| Crystal | Space group | Case | Theory | Remark | Result |
|---|---|---|---|---|---|
| ZrSn2S4Te2 | P-3m1 | P = 6 GPa | r²SCAN+rVV10 | - | length of lattice vector a 3.685 Å; c 17.46 Å; mass density 5.758 g/cc; mean nearest-neighbor separation 2.631 Å; shortest S–X distance (X in the first shell) 2.562 Å; first-shell S bond distance (max.) 2.568 Å |
| IrMn3Ag2 | Pm | - | PET-OMat-S (machine-learned potential) | doubtful | bulk modulus K 107 GPa |
| TlRhFeZr | F-43m | - | MACE-MPA-0 (machine-learned potential) | without LO-TO splitting | top zone-centre optical mode 165 cm^-1 |
| MoTiS2Te2 | P-6m2 | - | HSE06 | - | magnetic moment per atom 0.01 μ_B/atom |
| WSr3O6 | Fm-3m | P = 3 GPa | PBEsol | - | calculated band gap 2.81 eV |
| Na3ReH6 | Fm-3m | - | PBEsol+SOC | - | average DOS within approximately ±0.2 eV of the Fermi level 0.354 states/eV per atom; maximum local spin moment 1.695 Bohr magnetons; largest absolute orbital contribution to an atom's magnetic moment 0.382 Bohr magnetons |
| MnZnF6 | P312 | - | vdW-DF-cx | doubtful: it includes the strain energy of another functional's geometry | enthalpy of formation -2.45 eV atom⁻¹ |
| InBiSb2S3Te3 | Cm | Cm order with 100% unlike pairs | rev-vdW-DF2 | doubtful | refractive index n (λ = 589 nm) 4.693 |